Simulation summary

Q: What does r2SCAN give for Sc on Zr's site next to a vacancy of O in monoclinic ZrO2 (P21/c) (charge +1, on the O site with 3 Zr at 2.05 to 2.16 Å, atom: Sc with 6 O at 2.06 to 2.25 Å, part of the defect)?
A: The net Bader charge on Sc in the ground state is 2.08 e.